First-principles data

When the reaction C11H19O2* + H2O → Hthd + OH* at a full inhibitor layer of 2,2,6,6-tetramethyl-3,5-heptanedione (enol) (bound by Hthd + OH* → C11H19O2* + H2O; 1.4 per nm²) on amorphous SiO2 with 4.1 OH per nm² (1.45 nm² cell, gas at 10 Pa) is calculated with transition-state theory on ωB97M-V//r2SCAN+rVV10 (remark: r2SCAN+rVV10 missed its lab check on layers' densities and losses; one patch of a glass that a learned potential made; the loss may only thin the layer; the reference surface relaxed to a lower form; the slab has a lower form), the log10 of the net rate per site in s⁻¹ at 150 °C, for this reaction in the absence of competing ones is -10.5, the log10 of the net rate per site in s⁻¹ at 250 °C, for this reaction in the absence of competing ones is -8.4, the log10 of the net rate per site in s⁻¹ at 350 °C, for this reaction in the absence of competing ones is -7.0 and the log10 of the net rate per site in s⁻¹ at 450 °C, for this reaction in the absence of competing ones is -6.0.